HSE06 gives selenium on the bromine site (SeBr) (site 1 of 2) in CoSc$_7$Br$_{12}$ (space group R-3) (doped with 8.33% selenium) a theoretical HOMO-LUMO gap of 0.731 eV, a total magnetization of the cell of 1 Bohr magnetons and a maximum local spin moment of 0.979 Bohr magnetons.